Calculated properties

LAK on r2SCAN geometries gives an In atom (bonded to 4 O; to 5 O without the defect; 3.79 Å from the defect) at an O vacancy holding one H (charge +1; as H on metal; the missing O was bonded to 1 In, 1 Ga and 1 Zn; nearest metals Ga at 1.6 Å, Zn at 2.1 Å, In at 2.5 Å, Zn at 3.0 Å and In at 3.6 Å) in amorphous InGaZnO4 of low density (5.24 g/cm³) (remark: such values missed their lab check, which had only other elements; a learned potential made the glass) a ¹¹⁵In nuclear quadrupole coupling constant (C_Q) of 212 MHz.